{"formula": "KTb2CuS4", "sg": "Cmcm", "case": "(100) surface, ending in KTb2CuS4 over KTb2CuS4", "xc": "r2SCAN meta-GGA", "surface energy per unit area [J/m^2]": 0.9}
{"formula": "EuRu₂Si₂ (101)", "sg": "#139", "case": "terminated by a half-occupied layer of Eu, with Ru beneath", "xc": "r2SCAN meta-GGA", "workfunction [eV]": 3.4}
{"formula": "monoclinic ZrO2", "sg": "P21/c", "case": "Mg on Zr's site next to Y on Zr's site", "xc": "HSE06 hybrid DFT", "metastable double acceptor level (-2/-1) above Ev [eV]": 1.99, "metastable double acceptor level (-2/-1) below Ec [eV]": 3.21, "metastable triple acceptor level (-3/-2) above Ev [eV]": 1.17, "metastable triple acceptor level (-3/-2) below Ec [eV]": 4.04}
{"formula": "HfZrO₄", "sg": "#7", "case": "silicon–tungsten defect pair (Si_Hf–W_Hf), atomically ordered alloy", "xc": "PBE0", "remark": "some electrons of Si_Hf–W_Hf(-3) may be the host's own; some electrons of Si_Hf–W_Hf(-6) may be the host's own; Si_Hf–W_Hf(-6) may not be converged; the host may rearrange around Si_Hf–W_Hf(-6)", "transition level (-6/-3) above Ev [eV]": 5.72}
{"formula": "Hg₂Cd₂ZnSe₅", "sg": "#119", "case": "selenium vacancy, 2c (0, 0.5, 0.25)", "xc": "DD-RSH-CAM", "transition level (0/+2) above Ev [eV]": 0.86, "transition level (0/+2) below Ec [eV]": 0.23}
{"formula": "sinoite (Si₂N₂O)", "case": "fluorine–vacancy defect pair (F_O–V_N)", "xc": "r2SCAN meta-GGA", "remark": "F_O–v_N(0) can rearrange into a lower defect; F_O–v_N can rearrange into a lower defect", "transition level (0/+2) above Ev [eV]": 1.41, "acceptor ionization energy (-1/0) [eV]": 3.91}
{"formula": "Cu₂MgSiTe₄", "sg": "#121", "case": "iron substituting for magnesium", "xc": "r2SCAN+rVV10 with HSE06 band edges", "remark": "further charges may be stable", "zero-phonon transition energy for hole capture by the q = -1 defect [eV]": 1.27, "Franck–Condon relaxation energy on hole trapping by the -1 charge state [eV]": 0.05, "photoluminescence peak energy for radiative recombination of a valence-band hole with the defect in charge state -1 [eV]": 1.21, "PL FWHM (300 K, hole capture, initial charge -1) [eV]": 0.12}
{"formula": "SmIr₃B₂ (101̄1)", "sg": "#191", "case": "terminated by a half-occupied layer of Ir, with B beneath", "xc": "r2SCAN meta-GGA", "surface energy per unit area [J/m^2]": 1.8}
{"formula": "H5As3O10", "sg": "P-1", "case": "(01-1) surface, ending in half a plane of H over H and O, from the bulk band edges", "xc": "r2SCAN+rVV10", "VBM depth below vacuum [eV]": 7.8}
{"formula": "MgHgCd₂S₄", "sg": "#121", "xc": "r2SCAN+rVV10", "Mg–S nearest-neighbor distance [Å]": 2.44, "Cd–S nearest-neighbor distance [Å]": 2.53, "Hg–S nearest-neighbor distance [Å]": 2.56}
{"formula": "SrRu3O12", "sg": "R3c", "case": "(10-11) surface, ending in O (out of RuO) over Ru, O, O, O, O (out of RuO), half a plane of O and RuO", "xc": "r2SCAN meta-GGA", "workfunction [eV]": 6.2}
{"formula": "Ti₃AuAl₂ (131)", "sg": "#65", "case": "Ti₃AuAl₂-terminated, with Ti₃AuAl₂ beneath", "xc": "r2SCAN meta-GGA", "m_loc of the uppermost Ti sites [μ_B]": 1.08}